Calculated properties

- Ca2SnSe3 [P-3m1]: r2SCAN energy of formation -1.7 eV/atom
- O1 Pb3 Zr5 [P6₃/mcm]: r2SCAN energy of formation -0.9 eV/atom
- As4 Cd1 In4 S1 [R3m]: r²SCAN+rVV10 energy of formation -0.4 eV/atom
- Tl2Si4O9 [P63/m]: r²SCAN+rVV10 energy of formation -2.6 eV/atom
- Cu3NiO6 [Cmmm]: r2SCAN energy of formation -0.6 eV/atom
- ordered CaTe₀.₅Se₀.₅ [R-3m]: r²SCAN+rVV10 energy of formation -2.1 eV/atom
- Fe4 Mn1 Sb12 [Im-3]: r2SCAN energy of formation 0.1 eV/atom
- RhPt3Sb4 [P-3m1]: r2SCAN energy of formation -0.5 eV/atom
- ordered BeSn₀.₅Si₀.₅As₂ [P2₁]: r2SCAN energy of formation -0.2 eV/atom
- As1 In3 P1 Sb1 [Cm]: r²SCAN+rVV10 energy of formation -0.3 eV/atom
- As5 O25 Ta4 V1 [P4/n]: r²SCAN+D4 energy of formation -2.2 eV/atom
- SrThCu2Ge2N2 [P4mm]: PBEsol energy of formation -0.7 eV/atom
- As1 La6 S5 [C2/m]: PBEsol energy of formation -2.1 eV/atom
- Sb1 Sc3 Te3 [P-3]: r²SCAN+rVV10 energy of formation -1.3 eV/atom
- Li1 O28 S1 Ti7 V7 [P1]: r²SCAN+U energy of formation -2.7 eV/atom
- As2 Mo2 Ta2 W3 [I4/mmm]: r²SCAN+rVV10 energy of formation -0.2 eV/atom